DFT results

According to r2SCAN+U+rVV10, CsCaMnCl5 [C2/c] has an absolute difference between majority- and minority-spin VBM energies of 0.71 eV and an absolute difference between majority- and minority-spin CBM energies of 0.10 eV.
According to r2SCAN+U, CuNiF4 [Cmmm] has an absolute difference between majority- and minority-spin VBM energies of 0.32 eV and an absolute difference between majority- and minority-spin CBM energies of 2.05 eV.